transition-state theory on optB88-vdW//r²SCAN+rVV10 (no better than guessing on published processes) predicts that the initial uptake of (benzene)(1,3-cyclohexadiene)ruthenium after the inhibitor acetylacetone (enol) (100 Pa; a layer with a one-molecule gap in each cell wherever it stays) on bare TiN(100) versus amorphous Si3N4 with 4.3 NH2 and 4.3 NH per nm² (precursor at 10 Pa) (remark: r2SCAN+rVV10 missed its lab check on sticking probabilities; first steps on ideal surfaces, not a film's selectivity; one patch of a glass that a learned potential made; the limits are for a further step that takes 1 s or no time; the slab has a lower form; this approach missed its lab check on selectivity; uptake on Si3N4 may be too low; uptake on TiN(100) is rough) has a lower limit of the base-10 logarithm of the rate of uptake on TiN(100) relative to that on Si3N4 at 150 °C of 3.2, a lower limit of the base-10 logarithm of the rate of uptake on TiN(100) relative to that on Si3N4 at 250 °C of 0.3, a lower limit of the base-10 logarithm of the rate of uptake on TiN(100) relative to that on Si3N4 at 350 °C of -1.7, an upper limit of log10 of the uptake rate on TiN(100) over that on Si3N4 at 150 °C of 10.3, an upper limit of log10 of the uptake rate on TiN(100) over that on Si3N4 at 250 °C of 8.3 and an upper limit of log10 of the uptake rate on TiN(100) over that on Si3N4 at 350 °C of 6.9.